DFT results

Calculations on (CH₃)₂NNH₂* dissociation into N(CH₃)₂* and NH₂* on N-precovered Rh(111) (6.0 N/nm²) (supercell area of 1.01 nm²) with r2SCAN+rVV10//rev-vdW-DF2 (remark: not checked against measurements; the layer has a lower arrangement that the search missed; the slab's lower magnetic state isn't used) yield an energy of reaction with all species adsorbed separately of -0.45 eV.

With rev-vdW-DF2//r2SCAN+rVV10, we obtain for the reaction HCOOH → O2CH* + H* (by O-H scission) on clean Mo(110) (surface cell area 1.12 nm²) (remark: not checked against measurements) a reaction energy to the adsorbed products relative to the separated reactants (annealed surface) of -2.85 eV.

With r2SCAN+rVV10, we obtain for the reaction RuO4 → RuO3* + O* at a full inhibitor layer of hexafluoroacetylacetone (enol) (bound by Hhfac → C5HO2F6* + ½ H2; 2.7 per nm²) on clean Cu(111) (surface cell area 1.48 nm²) (remark: not checked against measurements; the inhibitors move aside, over an unknown barrier) an adsorbed-product state energy with respect to the isolated reactants of -2.98 eV.

Calculations on the reaction CH3C(CH2)CH3* → CH3C(CH2)CH2* + H* on Al-terminated RuAl(100) precovered with 1.9 tmm per nm² (1.07 nm² cell, tmm: trimethylenemethane) with RPBE//rev-vdW-DF2 (remark: not checked against measurements) yield an energy of reaction with all species adsorbed separately of -0.35 eV.

With r2SCAN+rVV10//rev-vdW-DF2, we obtain for CH₃CHCH₂* dissociation to CH₂CHCH₂* + H* at the (111) surface of iridium (remark: not checked against measurements) an energy of reaction with all species adsorbed separately of -0.53 eV.

With RPBE//rev-vdW-DF2, we obtain for the reaction Al(CH3CH(CH2)CH3)2(Cp)* → Al(CH3CH(CH2)CH3)2* + (Cp)* on Al/Sc-terminated Al3Sc(111) (remark: this method puts whole depositions too far uphill) an energy of reaction with all species adsorbed separately of -1.30 eV.

With r2SCAN+rVV10//rev-vdW-DF2, we obtain for the reaction NiCp(NO)* → Ni(cyclo[CCHCHCHCH])(NO)* + H* on Ni-terminated δ-Ni2Si(100) (axes b < a < c) (remark: this method puts whole depositions too far uphill) an energy of reaction with all species adsorbed separately of 0.90 eV.

With optB88-vdW//rev-vdW-DF2, we obtain for the reaction SiBr2I* → SiBrI* + Br* on Si-terminated tetragonal MoSi2(112) (remark: not checked against measurements) an energy of reaction with all species adsorbed separately of -0.38 eV.

Calculations on the reaction SiH2Cl* → SiH2* + Cl* (decomposition of an adsorbed fragment; the group's Cl moves to a surface Si atom that is three or more bonds from its site, and its Si atom bonds to a surface Si atom that is two bonds from its site) at the two atoms of one dimer (Si-SiH2Cl and Si-Cl) on otherwise clean 2×1-reconstructed Si(001) under an in-plane strain of −3.0% (2.22 nm² supercell) with RPBE//r2SCAN+rVV10 (remark: not checked against measurements; a state with two lone dangling bonds may have a lower, spin-polarized form) yield an E_rxn of -0.19 eV.

Calculations on the reaction H* + H* → H2(g) (recombinative desorption) at neighbouring atoms of two dimers in one row (Ge-H and Ge-H) on H-covered Ge(001) with 2×1 reconstruction, in which the first atom is dimerized with one Ga atom (Ga not H-terminated, 2.56 nm² slab cell) with r2SCAN+rVV10 (remark: not checked against measurements) yield a ΔE to the non-interacting products (reaction energy) of 1.52 eV, a reaction energy ΔE before by-product desorption, products adsorbed of 1.45 eV and an energy required to desorb the gaseous product of 0.07 eV.

Calculations on the reaction CH2CH* → C2H2* + H* on Si-terminated TiSi(210) (axes b < c < a) with RPBE//rev-vdW-DF2 (remark: not checked against measurements) yield an energy of reaction with all species adsorbed separately of 0.19 eV.

Calculations on the etch step *RuO2Cl + *Cl → RuO2Cl2(g) (the Ru is an adatom, and takes Cl from the terrace) on Ru(0001) with a terrace Cl coverage of 4.0 nm⁻² (1.01 nm² supercell) with rev-vdW-DF2//r2SCAN+rVV10 (remark: not checked against measurements; a structure isn't fully relaxed) yield a reaction energy to the most stable adsorbed product state found of 0.19 eV and a product desorption energy, starting from its lowest-energy adsorption mode found of 5.28 eV.

With rev-vdW-DF2, we obtain for the surface reaction NH₂_ads → NH_ads + H_ads on NiAl(110), Al/Ni termination (remark: not checked against measurements) an energy of reaction with all species adsorbed separately of -0.17 eV.

With r2SCAN+rVV10, we obtain for the reaction Ge2H6(g) → GeH3* + GeH3* (dissociative adsorption) at the two atoms of one dimer (bare Si and bare Si) on Si₀.₂₅Ge₀.₇₅(001)-(2×1):H, with the reaction site excluded from the H coverage (2.51 nm² supercell) (remark: not checked against measurements; one random arrangement of the alloy; other bonds change too; the product isn't quite the equation's) a reaction energy relative to the separated reactants of -1.29 eV.

With HSE06-D3(BJ)//r2SCAN+rVV10, we obtain for the reaction C2H5* + H* → C2H6(g) (recombinative desorption) at two bonded surface atoms (Ga-C2H5 and N-H) on otherwise clean (112̄0)-oriented GaN surface (1.14 nm² supercell) (remark: not checked against measurements) a ΔE to the non-interacting products (reaction energy) of 1.02 eV, a reaction energy ΔE before by-product desorption, products adsorbed of 0.60 eV and an energy required to desorb the gaseous product of 0.42 eV.

With r2SCAN+rVV10, we obtain for the reaction O-[C5H13O2Si]* + RuCp2 → O-Ru(C5H5)* + [C5H13O2Si]C5H5 (RuCp2 = bis(cyclopentadienyl)ruthenium) at a full inhibitor layer of trimethoxy(propyl)silane (bound by Si(nPr)(OMe)3 + H* → SiC5H13O2* + CH4O; 2.8 per nm²), less one molecule per cell, on amorphous SiO2 with 4.1 OH per nm² (1.45 nm² cell) (remark: not checked against measurements; one patch of a glass that a learned potential made; the slab has a lower form) an adsorbed-product state energy with respect to the isolated reactants of 2.94 eV.

With RPBE//rev-vdW-DF2, we obtain for the surface reaction CH₂CHCH_ads → CHCHCH_ads + H_ads on TiN(100), N/Ti termination (remark: not checked against measurements) an energy of reaction with all species adsorbed separately of 1.05 eV.

With r2SCAN+rVV10, we obtain for the reaction N-H* + Ru(tmm)(CO)3 → N-Ru(CO)3(tmm·H)* (Ru(tmm)(CO)3 = tricarbonyl(trimethylenemethane)ruthenium) at a full inhibitor layer of trichloro(propyl)silane (bound by Si(nPr)Cl3 + H* → SiC3H7Cl2* + HCl; 2.6 per nm²), less one molecule per cell, on amorphous Si₃N₄ with surface densities of 4.3 NH₂ and 4.3 NH per nm² (surface cell area 1.16 nm²) (remark: not checked against measurements; its edge-sharing tetrahedra may be unusually reactive; one patch of a glass that a learned potential made; the slab has a lower form) an adsorbed-product state energy with respect to the isolated reactants of 0.74 eV.

Calculations on the reaction AlCpI* → Al(Cp)* + I* on Al/Ir-terminated IrAl(110) with optB88-vdW//rev-vdW-DF2 (remark: this method puts whole depositions too far uphill) yield an energy of reaction with all species adsorbed separately of -0.13 eV.

With optB88-vdW//r2SCAN+rVV10, we obtain for the reaction [C2H5O]* + HfI4 → I* + [C2H5O]HfI3 at a full inhibitor layer of ethanol (bound by EtOH → C2H5O* + ½ H2; 6.7 per nm²) on bare W(110) (1.48 nm² cell) (remark: not checked against measurements; the separated products may be too high) a net reaction energy with reactants and products at infinite separation of -0.99 eV.

With HSE06-D3(BJ)//r2SCAN+rVV10, we obtain for the reaction O-H* + EtI → O-C2H5* + HI (EtI = iodoethane) on non-crystalline Al₂O₃ with 7.2 surface OH groups per square nanometer (surface cell area 1.11 nm²) (remark: not checked against measurements; one patch of a glass that a learned potential made; other bonds change too; the slab has a lower form) an adsorbed-product state energy with respect to the isolated reactants of 0.03 eV, a net reaction energy with reactants and products at infinite separation of 0.34 eV and an energy of desorption of the volatile product of 0.31 eV.

Calculations on the reaction CH3O* → HCHO* + H* on Si-terminated CoSi2(111) with r2SCAN+rVV10//rev-vdW-DF2 (remark: not checked against measurements) yield an energy of reaction with all species adsorbed separately of 0.31 eV.

Calculations on the reaction CH₃C(C)CCH₃* → CH₃C(C)CCH₂* + H* on Ru/Si-terminated CsCl-type RuSi(110) with rev-vdW-DF2 (remark: not checked against measurements) yield an energy of reaction with all species adsorbed separately of 0.27 eV.

With rev-vdW-DF2, we obtain for the formation of SiClN(C(CH₃)(NCH(CH₃)₂))(CH(CH₃)₂)* and Cl* from SiCl₂N(C(CH₃)(NCH(CH₃)₂))(CH(CH₃)₂)* on the NiSi(111) surface terminated by Ni and Si atoms (remark: not checked against measurements; the surface itself rearranges) an energy of reaction with all species adsorbed separately of -0.69 eV.

Calculations on the reaction Al(N(CH3)2)2(Cp)* → Al(N(CH3)2)(Cp)* + N(CH3)2* on Al-terminated Al3Ti(110) with RPBE//rev-vdW-DF2 (remark: this method puts whole depositions too far uphill) yield an energy of reaction with all species adsorbed separately of -0.70 eV.

With rev-vdW-DF2//r2SCAN+rVV10, we obtain for the reaction Cl* + H* → HCl(g) (recombinative desorption) at neighbouring atoms of two dimers in one row (Ge-Cl and Ge-H) on otherwise clean Si(001)-2×1, with its top layer of Ge (2.36 nm² cell) (remark: not checked against measurements) a ΔE to the non-interacting products (reaction energy) of 1.50 eV, a reaction energy ΔE before by-product desorption, products adsorbed of 1.11 eV and an energy required to desorb the gaseous product of 0.39 eV.

Calculations on the reaction Ni(CH2CHCH2)(Cp)* + H* → Ni(CH2CHCH2)* + CpH* on Ni(111) with RPBE//rev-vdW-DF2 (remark: this method puts whole depositions too far uphill) yield an energy of reaction with all species adsorbed separately of -0.77 eV.

Calculations on the reaction Si-O + HBr → Si-Br + H-O of one molecule with one Si-O bond in phosphosilicate glass with one P to eight Si (modelled as Si32P4O74) (at one 1.62 Å bond picked as typical, with the attacked Si bonded to 4 O, and the leaving O to 2 Si at an angle of 148° to the bond) with r2SCAN on r2SCAN+rVV10 geometries (remark: the same calculation in r2SCAN+rVV10 missed its lab check on reaction energies; the glass is a bond-switching model) yield a ΔE_rxn (vs. free molecule + empty glass, negative = favourable) of 1.56 eV.

Calculations on the reaction OH* + Hthd → thd* + H2O (Hthd = 2,2,6,6-tetramethyl-3,5-heptanedione (enol)) on non-crystalline HfO₂ with 6.7 surface OH groups per square nanometer (surface cell area 2.39 nm²) with HSE06-D3(BJ)//r2SCAN+rVV10 (remark: not checked against measurements; one patch of a glass that a learned potential made) yield an adsorbed-product state energy with respect to the isolated reactants of -1.65 eV.

Calculations on the reaction Al(C2H5)3Cl* + Ta(CH3)3Cl* → Ta(C2H5)(CH3)3Cl* + Al(C2H5)2Cl* on Al-terminated Al3Ta(110) with RPBE//rev-vdW-DF2 (remark: this method puts whole depositions too far uphill) yield an energy of reaction with all species adsorbed separately of 0.87 eV.

With r2SCAN on r2SCAN+rVV10 geometries, we obtain for the reaction Si-O + H2 → Si-H + H-O of one molecule with one Si-O bond in porous carbon-doped oxide (SiCOH) with a methyl-to-silicon ratio of 2:3 (Si₂₇C₁₈O₄₅H₅₄ supercell) (attack on Si bonded to 3 O and 1 C, cleaving one 1.62 Å bond to O that bridges 2 Si at 136°, site chosen for low TS energy) (remark: the same calculation in r2SCAN+rVV10 missed its lab check on reaction energies; the glass is a bond-switching model) a ΔE_rxn (vs. free molecule + empty glass, negative = favourable) of 1.37 eV.

With RPBE//r2SCAN+rVV10, we obtain for the reaction H2(g) → H* + H* (dissociative adsorption) at the two atoms of one dimer (bare As and bare As) on bare GaAs (001) slab with a c(4×4)β surface reconstruction (dimer located midway along its block, lateral cell area 1.28 nm²) (remark: not checked against measurements; other bonds change too) a reaction energy relative to the separated reactants of 1.40 eV.